compound	case	functional	remark	quadrupole coupling eQVzz/h of ²⁵Mg [MHz]
rocksalt magnesia	complex of a sodium atom occupying a magnesium lattice site and hydrogen at an interstitial site, charge -1, spin 1/2, about C3v symmetry, nucleus: Mg with 1 H at 1.86 Å and 6 O at 2.09 to 2.19 Å, 1.86 Å from the atom with the most spin, mean of 3 alike	r2SCAN on HSE06 geometries	this charge is never the stable one; the sign means little, as η is near 1	-1.92